{"formula": "ZrAu2Zn intermetallic", "sg": "Fm-3m", "xc": "DFT (r2SCAN)", "N(EF) with SOC [per eV per atom]": 0.40}
{"formula": "cesium uranium chloride Cs3UCl6", "sg": "P2_1/c", "xc": "r²SCAN+U", "elastic constant C11 [GPa]": 16.8, "elastic constant C12 [GPa]": 13.7, "elastic constant C13 [GPa]": 9.6, "elastic constant C22 [GPa]": 24.9, "elastic constant C23 [GPa]": 8.8, "elastic constant C33 [GPa]": 20.7}